Calculated properties

r²SCAN run on FeMn3Pt5Zr [Pm, no. 6] finished: largest atomic moment = 4.03 μB, magnetisation = 0.00 T, size of the spin polarisation at Fermi level = 0.0 %, lead of parallel spins over the best other order = -76.4 meV per magnetic atom